First-principles data

MgCdTe2 [No. 8], Cm order with 54% unlike pairs | PBEsol | energy relative to the Pmc21 ordering: -0.531 meV atom⁻¹